Computed values

| compound | space group | method | remark | E_mix (ref. Cu2AgSn and Au2AgSn, both Fm-3m) [meV per atom] |
|---|---|---|---|---|
| Cu7AuAg4Sn4 | P-43m | r²SCAN | doubtful: the cell and its end members may not have kept one structure | 13.47 |